Computed values

SnSi5 in Imm2, (010) surface, 5.9 Å film, hydrogen-capped / hybrid DFT (HSE06) / valence band maximum below the vacuum level: 4.70 eV
α-Hf, Ta_Hf center, substituted fraction x = 1/36 / SCAN / density of states N(E) averaged over approximately E_F ± 0.4 eV: 0.853 states/eV per atom
Cs2LiIrC6N6 in Fm-3m, neutral V_Cs center, supercell of 32 atoms / hybrid DFT (HSE06) / calculated largest energy gap near the Fermi level: 6.663 eV / calculated ε(lowest unoccupied) − ε(highest occupied): 0.000 eV / total spin magnetic moment of the cell: 1 μ_B / maximum site-projected spin moment: 0.266 μ_B
CrP, (001) film, about 9 Å thick, with Sb for the outermost P / DFT (LDA) / density of states N(E) averaged over approximately E_F ± 0.2 eV: 0.952 states/eV per atom / spin polarization around the Fermi energy: 0.82 % / maximum site-projected spin moment: 1.467 μ_B